| crystal | case | functional | remark | initial-state oxygen 1s core-electron binding energy minus its mean value in the film without defects [eV] | O 1s binding energy shift in the initial-state approximation, relative to the same atom without the defect [eV] |
|---|---|---|---|---|---|
| a-InGaZnO4 obtained at a quenching rate of 270 K ps⁻¹ | O atom (bonded to 3 In and 1 Ga; 3.06 Å from the defect) at an O vacancy holding two H (charge +2; as one H on metal and a hydroxyl; the missing O was bonded to 2 In, 1 Ga and 1 Zn; nearest metals Ga at 1.7 Å, Zn at 2.2 Å, In at 2.3 Å, In at 2.3 Å and In at 3.7 Å) | r2SCAN | not checked against measurements; a learned potential made the glass; without the cell's charged background, about 0.2 eV higher per unit of positive charge; with the core hole its sign may differ | 0.16 | 0.21 |